1. monoclinic HfO2, Co_i defect, net spin 1 μB at charge +2 and 2 μB at charge +1: r²SCAN mass-weighted atomic displacement between the relaxed +2 and +1 charge states 2.09 amu^½ Å, largest atomic displacement between the +2 and +1 charge states 0.14 angstrom
2. zincblende CSi, V_Si defect, net spin 2 μB at charge 0 and 3 μB at charge -1, in a metastable form at charge 0: HSE (remark: may be a broken-symmetry spin state) mass-weighted atomic displacement between the relaxed 0 and -1 charge states 0.67 amu^½ Å, largest atomic displacement between the 0 and -1 charge states 0.06 angstrom
3. β-N4Si3 (P6_3/m, no. 176), Cr_Si defect, net spin 2 μB at charge 0 and 3 μB at charge -1: DD-r²SCAN mass-weighted atomic displacement between the relaxed 0 and -1 charge states 1.27 amu^½ Å, largest atomic displacement between the 0 and -1 charge states 0.13 angstrom
4. quartz (O2Si) (P3_221, no. 154), N_i defect, net spin 1 μB at charge -2 and 0 μB at charge -3, in a metastable form at charge -2: HISS (remark: one charge is never the lowest (negative U); an unsure charge correction) mass-weighted atomic displacement between the relaxed -2 and -3 charge states 9.00 amu^½ Å, largest atomic displacement between the -2 and -3 charge states 0.73 angstrom